Compound & Space group & System & Functional & Remark & Result \\
\hline
O vacancy near the interface of orthorhombic Hf$_{0.5}$Zr$_{0.5}$O$_{2}$(100) on amorphous SiO$_{2}$ & - & 0.7 Å into the amorphous SiO2 from interface 2, at a site bonded to 1 Hf + 1 Si, Fermi level at the VBM of orthorhombic Hf0.5Zr0.5O2, against O2 molecules & hybrid DFT (HSE06) & one site in one model; includes a wider rearrangement of the stack; probably a metastable form; not checked against measurements & E$_{f}$ (q = +2) -4.30 eV \\
molybdenum (111) surface with adsorbed NO & - & surface cell area 1.2 nm² & rev-vdW-DF2 & - & electron work function at a surface coverage of 9.2 nm⁻² 6.00 eV; q$_{Bader}$ per adsorbate (average, 9.2 nm⁻²) -1.14 e \\
perovskite SrTiO$_{3}$ supercell of 8 formula units with 2 Ti replaced by Sc and 1 O removed & - & lowest-energy configuration found, zero stress, space group P1, pseudocubic axes with a ≤ b ≤ c & DFT-PBEsol & not checked against measurements & cell parameter a 3.920 angstrom; lattice constant b 3.934 angstrom; lattice parameter c 3.954 angstrom; cell volume per formula unit 60.98 Å3; average inter-octahedral bond angle at the shared anions 167.0 °; largest deviation of α, β or γ from 90° 0.1 ° \\
glassy GeO$_{2}$ & - & reaction Ge-O + HF → Ge-F + H-O of one molecule with one Ge-O bond, at one 1.76 Å bond picked as typical, with the attacked Ge bonded to O at 1.74, O at 1.76, O at 1.76 and O at 1.77 Å, and the leaving O to 2 Ge at an angle of 126° to the bond & rev-vdW-DF2 on r2SCAN+rVV10 geometries & barely checked against measurements; a learned potential made the glass; probably about 0.2 eV too low, to judge by coupled cluster on molecules; the attacked bond doesn't fully break & TS energy (relative to the isolated molecule and bare glass) 0.53 eV; transition-state energy above the molecule's lowest state beside the bond 0.88 eV \\
scission of surface-bound SiHOH into surface-bound OH and SiH on Ru(0001) & - & - & harmonic transition-state theory on r2SCAN+rVV10//rev-vdW-DF2 & the same calculation in rev-vdW-DF2 missed its lab check on barriers; a bond is so stretched that an adsorbate may be little more than its pieces; the barrier may be far too high, as the path may not begin at the reactant's lowest pose & decadic logarithm of the forward rate coefficient in s⁻¹ at 200 °C -3.9; decadic logarithm of the forward rate coefficient in s⁻¹ at 300 °C -1.1; decadic logarithm of the forward rate coefficient in s⁻¹ at 400 °C 0.8 \\
4H-SiC & P63mc & Pt on Si's site, 4H polytype, hexagonal (h) Si site, charge -1, 3 unpaired electrons, no free-carrier scattering, 1e20 defects/cm³, averaged over directions & r2SCAN + T-matrix and Boltzmann transport & this method missed its lab check on dopants that give free carriers; the defect's scattering is probably a little low; leaves out scattering by the defect's spin or reorientation & κ$_{L}$ (300 K, defect IFC perturbation only) 269 W/m-K \\
antipolar Pbca-Hf$_{0.5}$Zr$_{0.5}$O$_{2}$ with 6.25% of the host cations replaced by gadolinium and 1.56% of the oxygen sites left vacant to compensate & - & stress-free, Hf$_{15}$Zr$_{15}$Gd$_{2}$O$_{63}$ SQS supercell, one configuration & HSE06 on r2SCAN+rVV10 geometries & not checked against measurements & E − E_Pca2_1 -6.0 meV per formula unit \\
amorphous InGaZnO4 & - & Ga atom (bonded to 4 O; 2.70 Å from the defect) at interstitial H (charge -1; as a hydroxyl; nearest metals Zn at 2.3 Å, Zn at 2.5 Å, Ga at 2.6 Å, Zn at 2.6 Å and Ga at 2.7 Å) & HSE06 on r2SCAN geometries & such values missed their lab check; a learned potential made the glass; metals trap two of the electrons, and in HSE06 such forms are almost never as stable as charge +1 & ⁷¹Ga QCC (C_Q) 17.8 MHz \\